DFT results

Y6CoNiTe2 (Pm) by DFT (r2SCAN) → calculated electronic band gap 0.00 eV
SbS2 (C2/m), sheet, 1 layer by HISS → calculated min. direct gap 3.238 eV
Ba₃Lu₂O₆ (I4/mmm), (101)-oriented surface, 12.6 Å film by DFT (r2SCAN) → CBM depth below vacuum 1.08 eV
SnGaF₅ (C2/c), substitutional Tl on the Sn site, 1 in 4 by DFT (r2SCAN) → net spin magnetization integrated over the cell 0.999 Bohr magnetons, maximum spin magnetic moment on a single atom 0.465 Bohr magnetons
Hf₃FeRh₂ (P4/mmm) by DFT-PBEsol → formation energy per atom -0.66 eV atom⁻¹
ordered Cd₀.₆Zn₀.₄S (C2) by hybrid DFT (HSE06) → a 12.67 Å, b lattice parameter 5.706 Å, c-axis length 8.966 Å, ρ 4.517 g cm⁻³, mean nearest-neighbour (NN) spacing 2.412 Å, β (conventional cell) 134.5 °
HfVSi (Fmmm) by PBEsol+DMFT → calculated electronic band gap 0.00 eV
ScTi2VO6 (R3), neutral Ti interstitial, 40-atom cell by DFT-PBEsol → electronic density of states near the Fermi level (within about 0.4 eV) 0.444 states/eV per atom, spin polarization near the Fermi level -16.90 %, net spin magnetization integrated over the cell 4.425 Bohr magnetons, maximum spin magnetic moment on a single atom 1.556 Bohr magnetons
Nb3Al2C (P4132), Cr substituting for Nb, 8.33% Cr by WC (remark: doubtful: the moment doesn't fit the electron count, so bands are partly filled on this k-mesh) → net spin magnetization integrated over the cell 1.239 Bohr magnetons, maximum spin magnetic moment on a single atom 1.703 Bohr magnetons
Ta6Mo (R-3), (10-10) surface, 10.5 Å film by DFT (r2SCAN) → surface energy σ 2.86 J/m2
CsK2Cu3Sb2 (R-3m), neutral Sb vacancy, 32-atom cell by DFT (r2SCAN) → average outward relaxation of the first-neighbor shell around the defect -0.076 Å, maximum host-atom displacement 0.486 Å
In₇GaPAs₇ (P1), neutral vacant In site (site 3 of 7), 32-atom cell by DFT (LDA) (remark: doubtful) → net spin magnetization integrated over the cell 0.001 Bohr magnetons, maximum spin magnetic moment on a single atom 0.000 Bohr magnetons
TaNb₂Se₃ (R32) by DFT-PBEsol → S-wave velocity of the polycrystalline material 2.947 km s⁻¹, Debye temperature ΘD from the average sound velocity 378.7 K
Sr₃LaTaAl₃O₁₂ (Amm2), substitutional Sn on the Al site (site 2 of 2), 1 in 6 by DFT-PBEsol → substitution energy 2.39 eV
W₃Mo₂S₅Se₅ (Cm) by rVV10 → calculated widest band gap in the vicinity of the Fermi level 0.873 eV, calculated E_LUMO − E_HOMO 0.873 eV
Fe6NiPtN2 (Fm-3m) by DFT (r2SCAN) → ρ 9.213 g cm⁻³, mean nearest-neighbour (NN) spacing 2.066 Å, a 7.633 Å, average bond length from Pt to its 12 closest atoms 2.699 Å, average bond length from Ni to its 12 closest atoms 2.699 Å